Simulation summary

HSE06-D3(BJ)//r²SCAN+rVV10 run on clean α-Fe2O3(01-12), reaction Fe(HCOO)3* + 3 H* (on O) → Fe vacancy holding 3 H + Fe(HCOO)3(g) at a top Fe atom (originally bonded to 5 O), 1.35 nm² cell (remark: not checked against measurements; a state may be metastable; the last uptake includes an O atom's return to its site) finished: desorption energy of the etch product = 4.33 eV
DFT-r2SCAN run on amorphous In-Ga oxide (In:Ga = 1:2), In atom (bonded to 5 O; 3.35 Å from the defect) at interstitial H (charge +1; as a hydroxyl; nearest metals Ga at 2.4 Å, In at 2.6 Å, In at 2.7 Å, In at 2.9 Å and Ga at 3.1 Å) (remark: such values missed their lab check, which had only other elements; a learned potential made the glass) finished: quadrupole coupling C_Q of ¹¹⁵In = 353 MHz, field-gradient asymmetry η = 0.59
rev-vdW-DF2 run on HgI2(cr), layered structure, space group I41/amd, 8 formula units per primitive cell (remark: this method missed its lab check on differences between like compounds; melting and decomposition are ignored; this functional's sublimation energies depend on the pseudopotentials) finished: log10 of the vapor pressure in Pa (25 °C) = -1.5, log10 of the vapor pressure in Pa (75 °C) = 0.6, log10 of the vapor pressure in Pa (125 °C) = 2.1, log10 of the vapor pressure in Pa (175 °C) = 3.3, sublimation temperature at a vapor pressure of 1 Torr = 399 K
HSE06 on r²SCAN geometries run on amorphous oxide of Ga and Zn in the atomic ratio 5:1, O atom (bonded to 3 Ga at 1.81 to 2.04 Å), defect-free, quenched sample 8 (remark: such values missed their lab check; a learned potential made the glass) finished: quadrupole coupling C_Q of ¹⁷O = 5.62 MHz
ωB97X-D3(BJ) run on transition state (TS) of the gas-phase silylation Sc(N(CH3)2)3 + Si2H6 → Sc(N(CH3)2)2(SiH3) + SiH3N(CH3)2, singlet path, step 2 of 2 finished: Sc-N distance (bond that the reaction breaks) = 2.19 Å, Sc-N Mayer bond order (bond that the reaction breaks) = 0.41, Si-Si distance (bond that the reaction breaks) = 2.49 Å, Si-Si Mayer bond order (bond that the reaction breaks) = 0.70, Sc-Si distance (bond that the reaction forms) = 2.71 Å, Sc-Si Mayer bond order (bond that the reaction forms) = 0.43
rev-vdW-DF2 run on gaseous Er(C11H24N3)(C5H5)2 (C11H24N3 has SMILES CC(C)[N-]C(=NC(C)(C)C)NC(C)C), from the crystal with space group Pbca, 8 formula units per primitive cell finished: dipole moment = 4.10 D, mean Er-N bond length = 2.292 Å, mean Er-C bond length = 2.641 Å
DFT-HSE06 run on interstitial-type O defect near the boundary of non-crystalline HfO2 on non-crystalline InGaZnO4, 0.8 Å into the amorphous InGaZnO4 from interface 2, bonded to 1 Hf + 1 In + 1 O at charge +1, bonded to 1 Ga + 2 Hf at charge -2 (remark: one site in one model; the defect moves or rebonds away from this site; its depth differs with its charge; this method missed its lab check) finished: isotropic O-17 hyperfine coupling of the atom with the most spin (charge state -1) = -52.6 MHz
r²SCAN+rVV10 run on 6-cation-layer rutile (P42/mnm) SnO2(110) slab in vacuum, 2×1 cell, bare, doped with 1 Zn for Sn and 1 O vacancy per 43 Å² cell, dopants in the outermost cation layer (remark: not checked against measurements) finished: mean effective coordination number of Zn = 4.8, mean bond length of Zn = 2.119 Å, mean Bader charge of Zn = 1.38 e, shortest distance from Zn to O vacancy = 4.84 Å, mean change in the bond vectors far from the dopants = 0.01 Å
B3LYP-D4/C-PCM run on intermediate along the aqueous pathway breaking the Si–N bond of the Si3N4 model cluster Si(NHSiH3)(NH2)2-NH2 with anionic H2PO4⁻, 3 further explicit waters, etchant at 1 mol/L, associative path; at this point: adduct finished: Si-N distance (bond to the leaving group) = 2.057 Å, Si-O distance (new bond) = 1.772 Å, angle between the new bond and the bond to the leaving group = 178 degrees
r²SCAN+rVV10 with HSE06 band edges run on magnesium cadmium telluride (Mg3CdTe4) (P-43m), interstitial H (H_{i}), an ordered alloy, in the growth that favours it most, with chemical potentials relative to the elements of -0.71 eV for H (remark: a lower state may be missing; not checked against measurements) finished: formation energy with Fermi level at valence band top (charge +1) = 0.64 eV, formation energy with Fermi level at valence band top (charge -1) = 3.42 eV, formation energy with Fermi level in mid gap = 2.01 eV
RPBE on rescaled r²SCAN geometries run on Rh (Fm-3m), cleavage fracture on a (111) plane decorated with Ca_Rh substitutional defects, 4.0 Ca per nm² or 1 per 4 primitive cells of the plane, neutral cell, cut between atomic planes 2.19 Å apart (remark: the same calculation in r2SCAN missed its lab check; may be of another magnetic state) finished: change in the relaxed work of separation per Ca atom (its segregation energy from the crystal to the new surface, negative if it embrittles) = -1.76 eV, relative change in the relaxed work of separation (from the pure crystal's) = -30.0 %
ωB97M-V/SMD//B3LYP-D4 run on aqueous-phase Si–H hydrolysis by H2O in the SiH(SiH3)F-H cluster model of Si, 3 further explicit waters, in pure water, associative path (remark: this method missed its lab check; the change with temperature is unreliable) finished: Gibbs energy barrier at 80 °C (largest rise from the reactants or any minimum reached first) = 80.9 kJ/mol, log10 of the Eyring rate per bond in s⁻¹ (80 °C, in pure water) = 0.9, Gibbs energy barrier at 160 °C (largest rise from the reactants or any minimum reached first) = 92.7 kJ/mol, log10 of the Eyring rate per bond in s⁻¹ (160 °C, in pure water) = 1.8
DFT-r2SCAN run on interstitial C near the interface of Al2O3 on 4H-SiC(0001), 3.1 Å into the amorphous Al2O3 from interface 1, the Si face, (0001), of 4H-SiC against Al2O3, bonded to 1 Al + 2 O at charge +2, bonded to 4 Al at charge -4 (remark: one site in one model; a metastable level in HSE06; the same calculation in HSE06 missed its lab check) finished: transition level above valence band of 4H-SiC (0/-1) = 1.34 eV
transition-state theory on rev-vdW-DF2//r²SCAN+rVV10 run on α-cristobalite SiO2(101) with 4.9 Q3 silanols per nm², etch step (*NH)3SiF + HF(g) + HF(g) → (*NH)2SiF2 + *NH2 + HF(g) (HF breaking the Si-N back bond, with a second HF as the proton's relay; NH in place of three of the site's O neighbours), 1.63 nm² cell (remark: r2SCAN+rVV10 missed its lab check on barriers; a higher saddle may lie on the way; the products lie above the transition state; the saddle covers only a later part of the step; this method's largest rise lies between other states) finished: log10 of the rate constant of crossing the barrier in s⁻¹ (from the adsorbed state, 25 °C) = 4.5, log10 of the rate constant of crossing the barrier in s⁻¹ (from the adsorbed state, 250 °C) = 7.9, log10 of the rate constant of crossing the barrier in s⁻¹ (from the adsorbed state, 600 °C) = 9.7
ωB97M-V/SMD//B3LYP-D4 run on aqueous-phase reaction of HF2⁻ and NH4⁺ with the silicon cluster model SiH2(OH)-SiH3 that breaks the Si–Si bond, 3 further explicit waters, etchant at 1 mol/L, its parts already together, associative path (remark: this method missed its lab check) finished: Gibbs energy of the product complex relative to the separated reactants (25 °C) = -112.4 kJ/mol
rev-vdW-DF2 run on clean RuAl(110) surface, ordered monolayer of the amine C10H6F17N (R-NH2 → RNH2*, R = 1H,1H,2H,2H-perfluorodecyl) (remark: this kind of calculation missed its lab check; r2SCAN+rVV10's magnetism here may be an artefact) finished: packing density with the lowest energy per molecule (out of 2.28, 2.66 and 3.19) = 2.28 molecules/nm²